[DFT-PBEsol] In₃Ga₂As₄Sb [No. 8], neutral arsenic vacancy (site 3 of 4), 30-atom cell: computed widest DOS gap near the Fermi level EF = 0.361 eV, computed gap between the highest occupied and lowest unoccupied levels = 0.000 eV
[DFT-r2SCAN] Ag2CO3 [P21/m], Lu substituting for Ag, 8.33% Lu: computed widest DOS gap near the Fermi level EF = 0.897 eV, computed gap between the highest occupied and lowest unoccupied levels = 0.897 eV; vs lab value: undoped Ag2CO3 (monoclinic, P21/m): band gap = 2.5 eV
[PBE0] NaTl₃Cu₄Te₂O₁₂ [No. 12], antimony at the copper position, 1 in 8 (remark: not the ground state): computed widest DOS gap near the Fermi level EF = 0.897 eV, computed gap between the highest occupied and lowest unoccupied levels = 0.653 eV, M_tot per cell = 6 Bohr magnetons, largest on-site spin moment = 0.729 Bohr magnetons
[DFT (LDA)] In₃Ga₃P₄As₂ [No. 25], neutral antisite phosphorus on the indium sublattice (next to 2 As and 2 P), 24-atom cell: computed widest DOS gap near the Fermi level EF = 0.239 eV, computed gap between the highest occupied and lowest unoccupied levels = 0.239 eV
[HISS] low quartz (silicon dioxide), iron at the silicon position, 1 in 9 (remark: doubtful): computed widest DOS gap near the Fermi level EF = 2.806 eV; vs lab value: undoped SiO2 (quartz, P3121): band gap = 9.0 eV (approximate)
[DFT-HSE06] CaInAlS₄ [No. 63]: computed widest DOS gap near the Fermi level EF = 2.545 eV, computed gap between the highest occupied and lowest unoccupied levels = 2.545 eV
[DFT-HSE06] InAl5P2As4 [Pm], neutral As vacancy (site 2 of 4), 24-atom cell: computed widest DOS gap near the Fermi level EF = 0.862 eV, computed gap between the highest occupied and lowest unoccupied levels = 0.000 eV
[SCAN+rVV10] silver sulphite [No. 14]: computed widest DOS gap near the Fermi level EF = 2.485 eV, computed gap between the highest occupied and lowest unoccupied levels = 2.485 eV; vs lab value: optical gap = 3.31 eV (powder, UV-vis diffuse reflectance)
[DFT-HSE06] In₇AlP₆As₂ [No. 160]: computed widest DOS gap near the Fermi level EF = 1.007 eV, computed gap between the highest occupied and lowest unoccupied levels = 1.007 eV
[DFT-HSE06] orthorhombic BaSi2 [Pnma], Mg substituting for Si (site 2 of 3), 1 in 16: computed widest DOS gap near the Fermi level EF = 0.813 eV, computed gap between the highest occupied and lowest unoccupied levels = 0.813 eV; vs lab value: undoped BaSi2 (Pnma): band gap = 1.3 eV
[DFT-HSE06] SiSn [No. 6]: computed widest DOS gap near the Fermi level EF = 0.265 eV, computed gap between the highest occupied and lowest unoccupied levels = 0.265 eV
[PBEsol0] Co₃C₂Se₂O₁₀ [No. 12], nickel at the cobalt position (site 1 of 2), 1 in 6: computed widest DOS gap near the Fermi level EF = 4.155 eV, computed gap between the highest occupied and lowest unoccupied levels = 4.155 eV, M_tot per cell = 17 Bohr magnetons, largest on-site spin moment = 2.699 Bohr magnetons
[vdW-DF3-opt1] ScInTe₃ [No. 9]: computed widest DOS gap near the Fermi level EF = 0.403 eV, computed gap between the highest occupied and lowest unoccupied levels = 0.403 eV
[DFT (LDA)] GaAl₆P₆As [No. 160], neutral interstitial fluorine atom, 42-atom cell: computed widest DOS gap near the Fermi level EF = 1.275 eV, computed gap between the highest occupied and lowest unoccupied levels = 0.000 eV
[DFT-HSE06] Cd₂Hg₃Zn₂Te₇ [No. 8], bismuth at the tellurium position (site 3 of 7), 1 in 21: computed widest DOS gap near the Fermi level EF = 0.555 eV, computed gap between the highest occupied and lowest unoccupied levels = 0.000 eV
[DFT-r2SCAN] Na₃Ca₂TaO₆ [No. 70], neutral interstitial copper atom, 24-atom cell: computed widest DOS gap near the Fermi level EF = 3.568 eV, computed gap between the highest occupied and lowest unoccupied levels = 0.000 eV